Calculated properties

ordered Mg$_{0.5}$Zn$_{0.5}$O [R3m], +2.4% equibiaxial strain in (0001), other strain components zero
functional: revPBE+D3
computed band gap E$_g$: 1.7 eV
observed: Mg0.5Zn0.5O (alloy): band gap = 4.5 eV (film)

ZrC [F-43m], on the lattice of SnC
functional: r²SCAN+rVV10
Hill shear modulus: 38.24 GPa
Young's modulus (Voigt–Reuss–Hill average): 106.7 GPa
elastic constant C$_{11}$: 195.5 GPa
elastic constant C$_{12}$: 154.7 GPa
elastic constant C$_{44}$: 58.19 GPa
observed: unstrained ZrC (Fm-3m): shear modulus = 166 GPa (isotropic average), Young's modulus = 400 GPa (ceramic, typical value)